Computed values

Sc2CH2 (P-3m1), +1% biaxial strain in the (0001) plane by DFT-r2SCAN → strain along the (0001) plane normal -0.557 %
VPtS$_{2}$Se$_{2}$ (P3m1, No. 156) by rVV10 → density of states within about 0.2 eV of the Fermi energy 0.460 states/eV per atom, spin polarization near the Fermi level 75.19 %, arithmetic mean of the Voigt and Reuss shear moduli 19.51 GPa, polycrystalline Young's modulus (Hill) 51.19 GPa, second-order elastic constant C$_{11}$ 113.0 GPa, second-order elastic constant C$_{12}$ 52.22 GPa
NbPd$_{2}$Al$_{3}$ (P4/mmm, No. 123) by TM → density of states within about 0.2 eV of the Fermi energy 0.326 states/eV per atom
VCrB$_{2}$ (Amm2, No. 38), under 10 GPa by r2SCAN+rVV10 → density of states within about 0.2 eV of the Fermi energy 0.497 states/eV per atom, Fermi velocity averaged over the Fermi surface 3.820 10⁵ m/s
SnWS3Se (P3m1) by r2SCAN+rVV10 (remark: without LO-TO splitting) → highest optical phonon frequency at Γ 367 1/cm
W3VCN (Imm2), +1.5% biaxial strain in the (010) plane by DFT-HSE06 → V/N 11.9 A^3/atom
Ta$_{2}$V$_{4}$N$_{3}$ (C2/m, No. 12) by DFT-r2SCAN → crystal density 9.850 g/cm3, mean nearest-neighbour (NN) spacing 2.022 Å, lattice constant a 5.046 Å, length of lattice vector b 8.666 Å, c lattice constant 4.689 Å, β angle of the conventional unit cell 92.29 degrees
Ba$_{2}$MgInZn$_{2}$Ga$_{4}$ (C222, No. 21), (001)-plane biaxial strain: -1.5% by DFT-PBEsol → lowest zone-center optical phonon frequency (negative if imaginary) 54.81 1/cm
CaMg$_{3}$Se$_{4}$ (Cm, No. 8), uniaxial strain ∥ [010]: -3.6% by DFT-HSE06 → calculated minimum direct energy gap 3.506 eV
MoW3O12 (Pm) by DFT-r2SCAN (remark: doubtful: two programs disagree under PBEsol) → calculated band-gap energy 1.61 eV
Cs$_{2}$RbBr$_{3}$ (P-3m1, No. 164) by DFT-r2SCAN (remark: without LO-TO splitting) → highest optical phonon frequency at Γ 102 1/cm
Ti$_{2}$InP (P6$_{3}$/mmc, No. 194) by PBEsol+DMFT → highest long-lived on-site d-electron moment in the paramagnetic (PM) phase 0.103 μ_B, max. instantaneous d moment 1.645 μ_B, quasiparticle mass renormalisation 1.213